Simulation summary

ordered Ge0.5Si0.5O2(010) surface (Cc), 8.9 Å thin film by PBE → ionization energy 8.36 eV